Calculated properties

tetragonal Al₂Ru₃Ta (space group P4/mmm) was studied in r2SCAN+SOC, where its density of states within about 0.2 eV of the Fermi level equals 0.328 states/eV per atom.